* HfRu2FeC in P2/m, Nb substituting for Hf, 1 in 6: DFT (PBEsol) density of states within about 0.4 eV of the Fermi level 0.483 states/eV per atom
* Ni₂AlO₄ in I4₁/amd, No. 141: DFT-LDA density of states within about 0.4 eV of the Fermi level 0.579 states/eV per atom, spin polarisation near the Fermi level 70.79 %, largest spin moment on one atom 1.121 μB
* Hf2TaNb3C6 in P-3m1: vdW-DF3-opt2 density of states within about 0.4 eV of the Fermi level 0.327 states/eV per atom
* Ba3NiN2O in P4/mmm: DFT (PBEsol) (remark: doubtful: the moment doesn't fit the electron count, so bands are partly filled on this k-mesh) density of states within about 0.4 eV of the Fermi level 0.325 states/eV per atom, spin polarisation near the Fermi level 1.98 %, largest spin moment on one atom 0.868 μB
* In4Ga3As2Sb5 in P1, neutral Ga-on-As antisite (next to 1 Ga and 5 In), 28-atom cell: DFT (r2SCAN) density of states within about 0.4 eV of the Fermi level 0.478 states/eV per atom
* V₂Ir₉Zn in P4/mmm, No. 123, copper atom occupying a zinc lattice site (Cu_Zn), 1 in 4: hybrid DFT (HSE06) density of states within about 0.4 eV of the Fermi level 0.533 states/eV per atom
* W3Cr2N5 in P-6m2: rMS-RPBEl density of states within about 0.4 eV of the Fermi level 0.707 states/eV per atom
* cubic perovskite strontium ferrate(IV), cobalt atom occupying an iron lattice site (Co_Fe), 1 in 8: DFT (r2SCAN) (remark: doubtful: the run may have ended in a false, metastable or unconverged electronic or spin state) density of states within about 0.4 eV of the Fermi level 0.208 states/eV per atom, spin polarisation near the Fermi level -22.72 %, net spin moment of the cell 27.94 μB, largest spin moment on one atom 3.319 μB
* ZrNbCN in P3m1, No. 156, neutral niobium vacancy defect (Vac_Nb), 36-atom cell: DFT (PBEsol) density of states within about 0.4 eV of the Fermi level 0.269 states/eV per atom
* Mn₃Ir₅ in Cmmm, No. 65, copper atom occupying a manganese lattice site (Cu_Mn) (next to 10 Ir and 2 Mn), 1 in 12: DFT (r2SCAN) density of states within about 0.4 eV of the Fermi level 0.909 states/eV per atom, spin polarisation near the Fermi level 42.92 %, net spin moment of the cell 33.67 μB, largest spin moment on one atom 3.662 μB
* IST in P3̄m1, No. 164, selenium atom occupying a tellurium lattice site (Se_Te), 1 in 8: MS-B86bl density of states within about 0.4 eV of the Fermi level 0.352 states/eV per atom
* Zr₂PdAu in P4/mmm, No. 123: r2SCAN+SOC density of states within about 0.4 eV of the Fermi level 0.964 states/eV per atom
* HfNi₂Si₂ in I4/mmm, No. 139, sodium atom occupying a hafnium lattice site (Na_Hf), 1 in 5: hybrid DFT (HSE06) density of states within about 0.4 eV of the Fermi level 0.360 states/eV per atom
* ZrNiInSe₃ in Cmcm, No. 63: DFT-LDA density of states within about 0.4 eV of the Fermi level 0.574 states/eV per atom
* Pd₃Ag₅ in Cmmm, No. 65, gold atom occupying a silver lattice site (Au_Ag) (site 2 of 3), 1 in 20: DFT (r2SCAN) density of states within about 0.4 eV of the Fermi level 0.351 states/eV per atom
* Ra₂LuMoO₆ in Fm3̄m, No. 225: PBEsol+U density of states within about 0.4 eV of the Fermi level 0.379 states/eV per atom
* TaPd in P4/mmm, No. 123: DFT (r2SCAN) density of states within about 0.4 eV of the Fermi level 0.682 states/eV per atom
* Y2Mo2O7 in I41/amd: DFT (PBEsol) density of states within about 0.4 eV of the Fermi level 0.310 states/eV per atom, spin polarisation near the Fermi level 81.55 %, largest spin moment on one atom 1.246 μB
* ordered ZrBr₀.₅Cl₂.₅ in Amm2, No. 38, tellurium atom occupying a bromine lattice site (Te_Br), 1 in 4: rev-vdW-DF2 density of states within about 0.4 eV of the Fermi level 0.296 states/eV per atom
* D019 WIr₃, zirconium atom occupying a tungsten lattice site (Zr_W), 1 in 6: hybrid DFT (HSE06) density of states within about 0.4 eV of the Fermi level 0.378 states/eV per atom
* Pt₃Ag in I4/mmm, No. 139, magnesium atom occupying a silver lattice site (Mg_Ag), 1 in 8: r2SCAN+SOC density of states within about 0.4 eV of the Fermi level 0.948 states/eV per atom
* SrCaNi4Sn2 in P-6m2, Sb substituting for Sn, 1 in 8: DFT (PBEsol) density of states within about 0.4 eV of the Fermi level 0.640 states/eV per atom
* ordered Zr₀.₅Ti₀.₅Te₂ in C2/m, No. 12: DFT-LDA density of states within about 0.4 eV of the Fermi level 0.458 states/eV per atom
* TiCuAl₂ in P1, No. 1, neutral copper vacancy defect (Vac_Cu), 36-atom cell: DFT (r2SCAN) density of states within about 0.4 eV of the Fermi level 0.635 states/eV per atom